Computed values

* cluster of 5 iridium atoms on the (0001) face of α-Al<sub>2</sub>O<sub>3</sub> fluorinated with 15.3 bridging fluorine atoms per square nanometer, best structure from the search, no reaction with the substrate: GGA-PBEsol (remark: the same calculation in r2SCAN+rVV10 missed its lab check) binding energy per atom against isolated adatoms (positive if bound) 4.36 eV, energy per atom relative to the bulk metal 3.96 eV, binding energy per atom against free atoms (positive if bound) 4.41 eV, energy to split into adsorbed clusters of 3 and 2 atoms 6.18 eV